According to r2SCAN+rVV10//rev-vdW-DF2, the reaction TiCl4(g) + 5/2 SiHCl3(g) + 3/2 H2(g) → TiSi(s) + 3/2 SiCl4(g) + 11/2 HCl(g) (remark: this method missed its lab check, putting depositions too far uphill) has a reaction energy without zero-point or thermal corrections of 4.57 eV, a Gibbs reaction energy at 200 °C, all gases at 1 bar each of 3.43 eV, a Gibbs reaction energy at 300 °C, all gases at 1 bar each of 3.20 eV and a Gibbs reaction energy at 400 °C, all gases at 1 bar each of 2.97 eV.
At the r2SCAN+rVV10 level, the reaction Si2H6(g) → Si2H5* + H* (dissociative adsorption) at the two atoms of one dimer (bare Si and bare Si) on Si0.5Ge0.5(001)-(2×1), clean surface (2.46 nm² simulation cell) (remark: this method missed its lab check on barriers; one random arrangement of the alloy) shows an E_a (relative to the adsorbed state) of 0.27 eV, a saddle-point energy relative to the separated reactants of -0.38 eV, a ΔE‡_rev of 2.06 eV and an overall energy barrier (largest rise from any state to a later one) of 0.27 eV.
According to B2GP-PLYP-D3(BJ)//ωB97X-D3(BJ), the gas-phase dissociation Ta(NEt)Cl3 → TaCl3 + NEt (remark: not checked against measurements; a ground state's spin is unsure) has a bond cleavage energy at 0 K of 6.49 eV.
According to scalar-relativistic LDA, the N–Au pair (neutral atoms, isolated) (lowest electronic state found, classical scattering, repulsive part of the potential, vs. center-of-mass energy) (remark: not checked against measurements) has a σ_MT(E = 100 eV) of 2.80 Å², a σ_MT(E = 300 eV) of 1.73 Å², a σ_MT(E = 1000 eV) of 0.907 Å² and a σ_MT(E = 3000 eV) of 0.433 Å².
At the HSE06 on r2SCAN geometries level, an O atom (bonded to 2 Ga and 1 Zn; 3.17 Å from the defect) (the lower in coupling of 2 such) at an O vacancy (charge +2; the missing O was bonded to 1 In and 2 Ga; nearest metals In at 2.3 Å, Ga at 2.5 Å, Zn at 2.9 Å, Ga at 3.1 Å and Ga at 3.5 Å) in InGaZnO4 in a low-density amorphous state at 5.53 g/cm³ (remark: such values missed their lab check; a learned potential made the glass) shows an electric quadrupole coupling constant C_Q of the O-17 nucleus of 5.36 MHz.
At the r2SCAN+rVV10 level, a parallel-plate capacitor of wurtzite-type ZnO(0001) with both Rh(111) plates grounded (8-cation-layer film, fcc Rh electrodes strained to the film's lattice, monodomain, sharp interfaces) (remark: not checked against measurements; carriers spilled into the film in r2SCAN+rVV10, so barriers and fields reflect a pinned band edge, not the interface) shows a polarisation perpendicular to the film for its central atomic structure at E = 0, relative to the h-BN-like layered phase of 86.8 μC/cm² and a D at the film center of 88.5 μC/cm².
At the transition-state theory on rev-vdW-DF2//r2SCAN+rVV10 level, the reaction HfCl4 → HfCl3* + Cl* at a full inhibitor layer of butylphosphonic acid (bound by BuPO3H2 + OH* → PC4H10O3* + H2O; 3.3 per nm²) on amorphous HfO2 with 6.7 OH per nm² (1.19 nm² cell, gas at 10 Pa) (remark: not checked against measurements; a lower path may exist; from a constrained structure, not a true saddle; one patch of a glass that a learned potential made; the product can fall back, so it assumes a further step that takes 1 s; the top may be a constrained point on the way into the layer; with estimated vibrations) shows a lg(r_net / s⁻¹) per site, competing pathways excluded, T = 150 °C of -3.2, a lg(r_net / s⁻¹) per site, competing pathways excluded, T = 250 °C of -5.1 and a lg(r_net / s⁻¹) per site, competing pathways excluded, T = 350 °C of -6.5.
At the PBEsol + Boltzmann transport level, L10 TiAl(111) with a flat, clean surface (primitive surface unit cell) (remark: the same calculation in r2SCAN missed its lab check on pure metals) shows a diffuse scattering fraction 1 - p (0 for specular scattering) of 0.860, a Δρ·d per surface, thick-film limit, averaged over current directions of 15.26 μΩ cm nm, a Δρ·d per surface, thick-film limit, I ∥ [1-10] of 12.91 μΩ cm nm, a Δρ·d per surface, thick-film limit, I ∥ [11-2] of 17.62 μΩ cm nm, a complement of the specularity parameter, 1 - p, before structural relaxation (0 for specular scattering) of 0.840 and a surface-scattering contribution to the resistivity–thickness product per surface, thick-film limit, for fully diffuse scattering (p = 0) of 17.76 μΩ cm nm.
According to r2SCAN+rVV10, tetragonal (P42/nmc) ZrO2 with uncompensated vacancies on 6.25% of the O sites (stress-free, Zr32O60 cell) has a mean Born effective charge on Zr atoms of 5.24 e and a mean Born effective charge on O atoms of -2.79 e.
At the ωB97M-V//ωB97X-D3(BJ) level, gaseous GaCpMe (name: (cyclopentadienyl)(methyl)gallium) shows a Ga 4s contribution to the orbital occupied by the extra electron in the rearranged anion of 36 %, a Ga 4p contribution to the orbital occupied by the extra electron in the rearranged anion of 27 %, a C 2p contribution to the orbital occupied by the extra electron in the rearranged anion of 26 %, a C 2s contribution to the orbital occupied by the extra electron in the rearranged anion of 4 %, an excess-electron MO character beyond the occupied free-atom AO shells in the rearranged anion of 4 % and an RMS radius of the excess-electron orbital in the rearranged anion of 2.0 Å.
According to r2SCAN+rVV10, ZrO2:Er (Pca2₁, 18.8% cation-site substitution, 4.69% of O sites vacant for charge balance) (mechanically free, single Zr26Er6O61 SQS, monodomain, long axis as 1, polarization as 3, sign of P taken from the fluorite reference) (remark: not checked against measurements; the polar phase is strongly distorted; a more distorted form of the stress-free polar phase is lower) has a d33 of -0.7 pm/V, a d31 of 6.9 pm/V, a d32 of -2.3 pm/V, a d15 of 6.0 pm/V, a d24 of 14.5 pm/V and an effective thin-film piezoelectric constant d33,f, clamped in plane, along c of 0.19 pm/V.
At the DFT-LDA level, Lu-doped wurtzite AlN with Lu on 4.17% of cation sites (unstressed single-domain crystal, disorder represented by a single Al46Lu2N48 quasirandom cell) (remark: not checked against measurements) shows an e33 of 1.71 C m⁻², an e31 of -0.68 C m⁻², an e15 of -0.36 C m⁻² and an e31,eff of a substrate-clamped thin film of -1.26 C m⁻².
At the r2SCAN on r2SCAN+rVV10 geometries level, the 2H polytype of MoTe2 (P63/mmc) with niobium replacing 12.5% of the molybdenum (1.6×10²¹ dopant atoms per cm³) (layered bulk crystal, periodic neutral dopants, pristine r2SCAN+rVV10 cell, no SOC) (remark: the same calculation in HSE06 missed its lab check) shows a computed ΔE_g on doping (host-like band edges) of -0.058 eV.
At the RPBE on r2SCAN geometries level, vacancy-mediated migration of rhodium in TiSi2 (space group Fddd) (replacing titanium, with a titanium-site vacancy as its partner, axes labelled in order of increasing length a, b, c) (remark: the same calculation in r2SCAN missed its lab check; an upper bound) shows an activation energy for diffusion with a frozen-in vacancy concentration of 3.38 eV.
According to RPBE on rescaled r2SCAN geometries, interstitial H in Ru (space group P63/mmc) (most stable site, H next to 6 Ru, H taken from H2 gas) has a solution energy E_sol excluding zero-point energy of 0.40 eV and a solution energy with zero-point vibrational energy (ZPVE) evaluated at the r2SCAN level of 0.45 eV.
At the HSE06 on r2SCAN geometries level, a Zn atom (neighbours O at 1.94, 2.03 and 2.03 Å; H at 1.65 Å; nearest metal In at 3.06 Å; 1.65 Å from the defect) at interstitial H (charge -1; as H on metal; nearest metals Zn at 1.7 Å, Zn at 1.7 Å, In at 3.0 Å, In at 3.2 Å and Ga at 3.3 Å) in amorphous indium gallium zinc oxide with an atomic ratio of In:Ga:Zn = 3:1:2 (remark: such values missed their lab check; a learned potential made the glass; the structure isn't a minimum in HSE06; usually not the lowest form at this charge; includes a lasting rearrangement of the glass) shows a ⁶⁷Zn C_Q of -11.1 MHz and a quadrupolar asymmetry of 0.49.
According to DFT (r2SCAN), an O atom (bonded to 2 In and 2 Zn; 2.91 Å from the defect) at an O vacancy holding two H (charge 0; as two H on metals; the missing O was bonded to 1 In and 3 Zn; nearest metals Zn at 1.9 Å, Zn at 1.9 Å, In at 2.1 Å, Zn at 2.2 Å and In at 3.6 Å) in amorphous In-Ga-Zn oxide (In:Ga:Zn = 5:1:6) (remark: such values missed their lab check; a learned potential made the glass) has an electric quadrupole coupling constant C_Q of the O-17 nucleus of 1.90 MHz and a quadrupolar asymmetry of 0.52.
At the r2SCAN on r2SCAN+rVV10 geometries level, a surface N atom (bonded to 3 H and Si; donating an H bond to N; 0.9 Å below the adsorbate-free surface's top heavy atom) beside reacted MeSO3H (split into CH3O3S (on Si) and H (on N)) on a-Si3N4 with 4.3 NH2/nm² and 4.3 NH/nm² (surface coverage 0.86 nm⁻²) (remark: one small patch, and a learned potential made the glass; the surface is metastable, as it has a lower form; other products may be lower) shows a ground-state Bader charge of N of -1.46 e and a final-state partial charge on N from Bader analysis, including the charge of the core hole of -1.40 e.
According to r2SCAN+SOC + Boltzmann transport, Al5Mo (space group R-3c) (remark: the same calculation in r2SCAN missed its lab check) has an electron mean free path λ along a at 295 K, from the ρλ product and the phonon-limited resistivity of 11.1 nm, an EMFP at 295 K, ∥ c (ρλ product / phonon-limited resistivity) of 9.84 nm, a current-weighted electron mean free path along the a axis at 295 K of 12.0 nm and a current-weighted average electronic mean free path in the c direction at 295 K of 11.5 nm.
According to DD-RSH-CAM, interstitial Al in Si2CN4 (space group Aea2) (remark: a lower state may be missing; this method missed its lab check) has a most positive thermodynamically stable charge state of 3 e.
At the RPBE//r2SCAN+rVV10 level, F-substituted rutile TiO2(110) (initially bare, 1.7 O/nm² replaced, 2 F per O) (in-plane supercell area: 1.15 nm2) (remark: a rebuilt layer, which a real surface needn't reach; sensitive to the slab's thickness) shows a ΔE_vac vs. the unmodified surface (referenced to the potential deep in the slab) of 0.62 eV.
According to transition-state theory on optB88-vdW//r2SCAN+rVV10, the reaction AlCl3 → AlCl2* + Cl* at a full inhibitor layer of aniline (bound by aniline → C6H6N* + ½ H2; 2.0 per nm²) on bare (110) face of tungsten (surface cell area 1.48 nm², p = 10 Pa) (remark: not checked against measurements; the product can fall back, so it assumes a further step that takes 1 s; with estimated vibrations) has a lg(r_net / s⁻¹) per site, competing pathways excluded, T = 150 °C of 1.3, a lg(r_net / s⁻¹) per site, competing pathways excluded, T = 250 °C of 1.1 and a lg(r_net / s⁻¹) per site, competing pathways excluded, T = 350 °C of 0.9.
According to HSE06+rVV10 on r2SCAN+rVV10 geometries, a single Sb adatom on freestanding graphene with a trivacancy (V3) (remark: not checked against measurements; leaving the opening costs more) has a through-sheet diffusion barrier from where the atom lands of 1.61 eV.
At the DD-RSH-CAM level, a hafnium-for-aluminum substitution in AlN shows a r_min(Hf–N), charge state q = +1 of 2.03 Å, a Hf displacement from the ideal lattice site, charge state +1 of 0.07 Å, a r_min(Hf–N), charge state q = 0 of 2.03 Å, a Hf displacement from the ideal lattice site, charge state 0 of 0.16 Å, a r_min(Hf–N), charge state q = -1 of 2.11 Å and a Hf displacement from the ideal lattice site, charge state -1 of 0.37 Å.
At the scalar-relativistic CCSD(T) level, an isolated pair of neutral Ne and Ca atoms (lowest electronic state found, head-on collision, by centre-of-mass energy) (remark: not checked against measurements) shows an apsis of the collision at 1000 eV of 0.3906 Å and an apsis of the collision at 3000 eV of 0.2376 Å.
At the transition-state theory on rev-vdW-DF2//r2SCAN+rVV10 level, the reaction O-H* + MoOCl4 → O-MoOCl3* + HCl at a full inhibitor layer of acetic acid (bound by AcOH + OH* → C2H3O2* + H2O; 5.4 per nm²), less one molecule per cell, on a-Al2O3 slab with 7.2 surface OH per nm² (surface cell area 1.11 nm², p = 10 Pa) (remark: not checked against measurements; a surface atom is drawn up, over an unknown barrier; an unconfirmed saddle; one patch of a glass that a learned potential made; the reference layer relaxed to a lower form; the slab has a lower form; with estimated vibrations) shows an Arrhenius E_a of the reaction from the adsorbed state at 400 °C of 1.69 eV, a base-10 logarithm of the unimolecular rate constant from the adsorbed state in s⁻¹ at 400 °C of 0.6, a log10 of the rate constant of the reverse reaction in s⁻¹ at 400 °C of 10.9 and a log10 of the fraction of impinging molecules that react at 400 °C of -11.2.
At the DFT (r2SCAN) level, an O atom (bonded to 2 Ga and 1 Zn; 3.30 Å from the defect) at interstitial H (charge +1; as a hydroxyl; nearest metals Ga at 2.4 Å, Zn at 2.4 Å, Zn at 2.6 Å, Ga at 3.2 Å and Zn at 3.4 Å) in amorphous In-Ga-Zn oxide (In:Ga:Zn = 1:3:6) (remark: not checked against measurements; a learned potential made the glass; without the cell's charged background, about 0.2 eV higher per unit of positive charge; with the core hole its sign may differ) shows an initial-state chemical shift of the O 1s binding energy from its mean in the defect-free film of 0.04 eV and an initial-state ΔBE(O 1s) vs. the same atom without the defect of 0.05 eV.
At the DFT (r2SCAN) level, the iron–sulfur complex (Fe_Ga–S_N) in GaN (charge +1, C3v symmetry, local vibrational mode: the highest of 2, mainly a stretch of Fe-S, in a phonon gap) shows a fraction of the mode's kinetic energy localized on the defect's S atom of 0.74, a fractional contribution to the mode kinetic energy from a Fe neighbour 2.26 Å away from the S of the defect of 0.14, a greater of the fractional contributions to the mode kinetic energy from the 2 Ga neighbours 2.25 Å away from the S of the defect of 0.04, a fraction of the mode's kinetic energy on a Ga atom 2.25 Å from the defect's S atom (smaller fraction of 2 such atoms) of 0.02 and an angle of the mode eigenvector to the crystallographic c axis at the defect's sulfur atom of 7 degrees.
At the r2SCAN+rVV10 level, monoclinic (P21/c) HfO2 with Ti on 18.8% of the cation sites (stress-free, one quasi-random Hf26Ti6O64 cell) shows an ECN(Ti) of 5.8, a mean bond distance of Ti to its bonded neighbours of 2.002 Å, an ECN(Hf) of 6.7, a mean bond distance of Hf to its bonded neighbours of 2.119 Å, an ECN(O) of 3.4 and a mean bond distance of O to its bonded neighbours of 2.098 Å.
At the r2SCAN with semicore states level, a Zn atom (bonded to 4 O at 1.97 to 2.05 Å) in amorphous indium gallium zinc oxide with an atomic ratio of In:Ga:Zn = 2:3:1 (quenched, defect-free, sample ID 2) (remark: such values missed their lab check; a learned potential made the glass) shows a ⁶⁷Zn C_Q of -9.3 MHz.
According to scalar-relativistic PBE0, an isolated pair of neutral Cl and Xe atoms (lowest electronic state found, relative to the separate atoms) (remark: not checked against measurements) has an interaction energy at a separation of 0.25 Å of 9503.4 eV, an interaction energy at a separation of 0.3 Å of 6305.5 eV, an interaction energy at a separation of 0.35 Å of 4254.7 eV, an interaction energy at a separation of 0.4 Å of 2988.7 eV, an interaction energy at a separation of 0.45 Å of 2177.2 eV and an interaction energy at a separation of 0.5 Å of 1637.1 eV.
According to transition-state theory on r2SCAN+rVV10, the reaction GeH4 → GeH3* + H* (with the H going to the surface's O, opening one of the surface's Si-O bonds) on methyl-terminated amorphous SiO2 with residual OH (2.8 Si-CH3 and 1.4 OH per nm²), a model of SiOCH (surface cell area 1.45 nm², p = 10 Pa) (remark: this method missed its lab check on sticking probabilities; a lower path may exist; one patch of a glass that a learned potential made; the slab may have a lower form; with estimated vibrations) has a log10 of the pre-exponential factor for the reaction from the adsorbed state in s⁻¹ at 250 °C of 11.4 and a base-10 logarithm of the unimolecular rate constant from the adsorbed state in s⁻¹ at 250 °C of -16.0.